First-principles data

We ran HSE06 on the Au₂Sb (112̄0) surface (P6₃/mmc) (film 6.2 angstroms in thickness) and found that its calculated band-gap energy is 0.0 eV.